r²SCAN gives CsW3O9 in P6/mmm a spin polarization of the current (negative for minority spin) of 0.0 %, a lowest plasma frequency ω_p along any direction of 2.82 eV, a largest principal value of the plasma frequency tensor of 4.70 eV, a ρλ figure of merit of 31.7 10⁻¹⁶ Ω m², a ρλ along the best axis of 18.5 10⁻¹⁶ Ω m² and a ρ_0λ along the worst transport axis of 49.4 10⁻¹⁶ Ω m².

r²SCAN predicts that trititanium pentaoxide (Ti3O5) in C2/m has a spin polarization of the current (negative for minority spin) of 1 %, a lowest plasma frequency ω_p along any direction of 1.00 eV, a largest principal value of the plasma frequency tensor of 3.71 eV, a ρλ figure of merit of 23.1 10⁻¹⁶ Ω m², a ρλ along the best axis of 12.4 10⁻¹⁶ Ω m² and a ρ_0λ along the worst transport axis of 85.6 10⁻¹⁶ Ω m².

r²SCAN gives La2CuGe6 in Amm2 a spin polarization of the current (negative for minority spin) of 0.0 %, a lowest plasma frequency ω_p along any direction of 2.26 eV, a largest principal value of the plasma frequency tensor of 4.19 eV, a ρλ figure of merit of 26.7 10⁻¹⁶ Ω m², a ρλ along the best axis of 20.4 10⁻¹⁶ Ω m² and a ρ_0λ along the worst transport axis of 48.3 10⁻¹⁶ Ω m².

r²SCAN+rVV10 predicts that Rb2NiP in P-3m1 has a spin polarization of the current (negative for minority spin) of 0.0 %, an rms Fermi velocity of 5.86 10⁵ m/s, a lowest plasma frequency ω_p along any direction of 0.48 eV, a ρλ figure of merit of 27.9 10⁻¹⁶ Ω m², a ρλ along the best axis of 9.5 10⁻¹⁶ Ω m² and a highest plasma frequency ω_p in any direction of 5.51 eV.

r²SCAN+rVV10 gives Nb3AsTe3 in P63/m a spin polarization of the current (negative for minority spin) of 0.0 %, an rms Fermi velocity of 2.84 10⁵ m/s, a lowest plasma frequency ω_p along any direction of 1.32 eV, a ρλ figure of merit of 52.3 10⁻¹⁶ Ω m², a ρλ along the best axis of 30.1 10⁻¹⁶ Ω m² and a ρ_0λ along the worst transport axis of 82.8 10⁻¹⁶ Ω m².

r²SCAN predicts that LuThSe4 in P4mm has a spin polarization of the current (negative for minority spin) of 0.0 %, a lowest plasma frequency ω_p along any direction of 0.75 eV, a largest principal value of the plasma frequency tensor of 5.04 eV, a ρλ figure of merit of 21.8 10⁻¹⁶ Ω m², a ρλ along the best axis of 14.9 10⁻¹⁶ Ω m² and a ρ_0λ along the worst transport axis of 276.2 10⁻¹⁶ Ω m².

r²SCAN predicts that ScAuSi in P63mc has a spin polarization of the current (negative for minority spin) of 0.0 %, a lowest plasma frequency ω_p along any direction of 0.84 eV, a largest principal value of the plasma frequency tensor of 1.36 eV, a ρλ figure of merit of 144.6 10⁻¹⁶ Ω m², a ρλ along the best axis of 139.4 10⁻¹⁶ Ω m² and a ρ_0λ along the worst transport axis of 156.3 10⁻¹⁶ Ω m².

r²SCAN predicts that Rh3ZnAl2 in P-3m1 has a spin polarization of the current (negative for minority spin) of 0.0 %.